{"formula": "orthorhombic SiS₂", "sg": "Ibam, no. 72", "case": "(210) slab", "xc": "r2SCAN+rVV10", "E_surf [J m⁻²]": 0.12}
{"formula": "Cu₁₅O₈", "sg": "C2/m, no. 12", "xc": "r2SCAN+U+rVV10", "ρ [g/cc]": 6.06, "total DOS at the Fermi energy [per eV per atom]": 0.382}
{"formula": "Zn₁₇Ti₁₅N₃₂", "sg": "P1, no. 1", "xc": "r2SCAN", "cell volume per atom [A^3/atom]": 12.0}
{"formula": "LiPd₂Ga", "sg": "P4/mmm, no. 123", "xc": "r2SCAN", "net magnetic moment μ [μB per atom]": 0.00}
{"formula": "BaSnN₂", "sg": "P4/nmm, no. 129", "xc": "r2SCAN", "net magnetic moment μ [μB per atom]": 0.00}
{"formula": "Cd", "sg": "P6₃/mmc, no. 194", "xc": "r2SCAN+rVV10", "ρ [g/cc]": 8.77, "ΔE vs. competing phases [meV per atom]": 8, "cohesive energy [eV/atom]": 1.32, "total DOS at the Fermi energy [per eV per atom]": 0.22, "observed": "Cd (distorted hexagonal, P63/mmc): density 8.65 g/cm³; Cd (hcp, P63/mmc): cohesive energy 1.16 eV per atom (0 K)"}
{"formula": "Zr₃Pt₃In₂Sb", "sg": "Imm2, no. 44", "xc": "r2SCAN", "K_0 [GPa]": 139}
{"formula": "Y₂Bi₁₂PtRuO₂₄", "sg": "P-1, no. 2", "xc": "r2SCAN", "K_0 [GPa]": 60}
{"formula": "TlAcS₂", "sg": "R-3m, no. 166", "case": "(0001) slab", "xc": "r2SCAN+rVV10", "remark": "may be polar", "E_surf [J m⁻²]": 0.83}
{"formula": "PaPo₂", "sg": "P-3m1, no. 164", "xc": "r2SCAN+D4", "modulus of elasticity in shear [GPa]": 10, "Young's modulus E [GPa]": 27}
{"formula": "ZrAu", "sg": "P4/nmm", "xc": "LDA", "K_0 [GPa]": 155}
{"formula": "Tl₃BaCdTa₃O₁₄", "sg": "R-3m, no. 166", "xc": "PBEsol", "cell volume per atom [A^3/atom]": 13.5}
{"formula": "Fe₁₂VO₄(PO₄)₇", "sg": "P1, no. 1", "xc": "r2SCAN+U", "ρ [g/cc]": 3.93, "ΔE vs. competing phases [meV per atom]": 8}
{"formula": "K2PdSb2", "sg": "Cmcm", "case": "(130) surface", "xc": "r2SCAN+rVV10", "electron work function [eV]": 2.52}
{"formula": "NiPd₄Pt₈Al", "sg": "P4/mbm, no. 127", "xc": "r2SCAN", "cell volume per atom [A^3/atom]": 14.8}
{"formula": "TlNbO₃", "sg": "P4mm, no. 99", "xc": "PBEsol", "cell volume per atom [A^3/atom]": 15.7}
{"formula": "Rb₂AgVSe₄", "sg": "Fddd, no. 70", "case": "(011) slab", "xc": "r2SCAN+rVV10", "remark": "perhaps lowered by a distortion", "E_surf [J m⁻²]": 0.06}
{"formula": "Pt₃Te₅Se", "sg": "P31m, no. 157", "xc": "r2SCAN+rVV10", "ΔH_f [eV/atom]": -0.42}
{"formula": "Y₃SiN₄H", "sg": "I4/mcm, no. 140", "case": "(111) slab", "xc": "r2SCAN", "E_surf [J m⁻²]": 1.64}
{"formula": "Ag2Al", "sg": "P4/nmm", "xc": "r2SCAN", "ρ [g/cc]": 8.00, "cohesive energy [eV/atom]": 3.10, "total DOS at the Fermi energy [per eV per atom]": 0.323, "observed": "Ag2Al (Mg type (hP2), P63/mmc): density 8.12 g/cm³"}
{"formula": "LiCo2O4", "sg": "Imma", "case": "(110) surface, on: anion", "xc": "r2SCAN+U", "H adsorption energy at an anion site [eV]": -2.06}
{"formula": "Sr₇Sn₂₃Sb₂O₃₂", "sg": "P1, no. 1", "case": "no spin", "xc": "HSE06", "calculated band-gap energy [eV]": 1.18}
{"formula": "Ca₂DyTaO₆", "sg": "Pc, no. 7", "case": "(010) slab, against: GaAs", "xc": "r2SCAN", "remark": "4f levels left out", "ionisation energy I at the semilocal level [eV]": 6.46, "semilocal EA [eV]": 1.48}
{"formula": "Ni3GaAlSi4", "sg": "Imm2", "case": "(101) surface", "xc": "RPBE", "remark": "on the AlSi2 side of (101), next to Al and Ni", "dissociative adsorption barrier of gas-phase H₂ (RPBE) [eV]": 0.63, "transition-state energy E_TS for dissociative adsorption of H₂ with the RPBE functional [eV]": 0.63, "final-state energy E_FS for H₂ dissociation (adjacent fragments, RPBE) [eV]": 0.00}